Calculations on polar o-HfO2 with 12.5% of the cations replaced by Sc and 3.12% of the O sites left vacant as compensation (unstressed, one Hf28Sc4O62 SQS, uniform polarization inversion, polar → tetragonal → reversed polar) with GGA-PBEsol (remark: the same calculation in r2SCAN+rVV10 missed its lab check; real films switch at far lower fields) yield an E_c (intrinsic, max. path slope, forward) of 13.5 MV/cm and an E_c (intrinsic, max. path slope, backward) of 8.6 MV/cm.
With RPBE//rev-vdW-DF2, we obtain for adsorbed CH3C(CH2)C(CH3)CH3 on Ru(10-11) (remark: the same calculation in rev-vdW-DF2 missed its lab check) an E_form using CH4 gas and H2 gas as references of 5.52 eV.
With LAK, we obtain for orthorhombic Pd2As [Cmc2_1] (relaxed using the r2SCAN functional, a the shortest axis and b the longest) an average carrier speed at the Fermi level of 4.63 ×10⁵ m/s.
With harmonic transition-state theory on r2SCAN+rVV10//rev-vdW-DF2, we obtain for the reaction Ti(N(CH3)2)2Cl2* + SiH3* → Ti(N(CH3)2)2Cl* + SiH3Cl* on Si-terminated C54-TiSi2(111) (remark: the same calculation in rev-vdW-DF2 missed its lab check on barriers; a pose with a barely broken bond is lower) a log10 of the backward rate constant in site⁻¹ s⁻¹ at 300 °C and unit coverages of 7.8.